Calculated properties

Crystal, Space group, System, Method, Remark, "Lowest frequency of resonant phonon scattering, identified from phase shifts, sharp or broad [THz]"
zinc-blende SiC, -, "Cl_i, defect charge of +1", HSE06 (partly with r²SCAN force constants) + T-matrix, "not checked against measurements; the defect's scattering is probably a little low; a charged defect's resonance can depend on the cell's size; from a small supercell, whose images affect the defect strongly", 4.6
AlN, -, "Ce_Al, zero net charge, N↑ − N↓ = 1", r²SCAN + T-matrix, not checked against measurements; leaves out scattering by the defect's spin or reorientation, 3.0
α-Al2O3, -, "Ag_Al, relaxed off-site Ag configuration, -2 charge state", PBEsol (partly with r²SCAN force constants) + T-matrix, not checked against measurements; the defect's scattering is probably a little low; a charged defect's resonance can depend on the cell's size, 2.5
GaInZnO4, "R3m, No. 160", "Sc_In, ordered host, defect in charge state 0", PBEsol (partly with r²SCAN force constants) + T-matrix, "not checked against measurements; the real, disordered material conducts heat much less well", 2.9
bixbyite In2O3, -, "Cu_i, defect charge of +1", HSE06 (partly with r²SCAN force constants) + T-matrix, not checked against measurements; the defect's scattering is probably a little low; a charged defect's resonance can depend on the cell's size, 1.5
Si, -, "Mo_i, neutral charge state", r²SCAN + T-matrix, not checked against measurements, 6.4
zinc-blende BAs, -, "P_B, neutral charge state", HSE06 (partly with r²SCAN force constants) + T-matrix, "not checked against measurements; rough, as its electronic state depends on the k-points; the force constants are rough", 2.2
beta-Si3N4, -, "Ir_Si, defect charge of +1", HSE06 (partly with r²SCAN force constants) + T-matrix, not checked against measurements; the defect's scattering is probably a little low; a charged defect's resonance can depend on the cell's size; this method makes the pure crystal's conductivity far too high, 2.4